Simulation summary

diffusion of the Si self-interstitial along the (114)[1-10] symmetric tilt grain boundary in C11b WSi2 was studied in RPBE (remark: not checked against measurements), where its segregation energy relative to the same defect in bulk WSi2 (negative = favourable) equals -3.88 eV.

diffusion of the interstitial C along the coincidence interface of tetragonal WSi2(110) with Ti-terminated TiN(111) (4:9 heterointerface supercell, azimuthal angle 0.2°, misfit strain of 1.2% and 0.4% accommodated in TiN) was studied in r2SCAN (remark: this method missed its lab check; an idealized interface), where its segregation energy relative to the same defect in bulk WSi2 (negative = favourable) equals -3.89 eV.